Simulation summary

a mean-field microkinetic model on r²SCAN+rVV10//rev-vdW-DF2 (worse than guessing on published processes) predicts that Rh thermal ALD process [RhCl(PF3)2]2/H2 on Rh(111) (doses: 10 Pa for 2 s then 100 Pa for 10 s, with 5 s purges) (remark: this model missed its lab check; the slab's lower magnetic state isn't used) has an ALD window start temperature (temperature scan 50 to 400 °C) of 125 °C and an upper temperature limit of the ALD window (scanned from 50 to 400 °C) of 275 °C.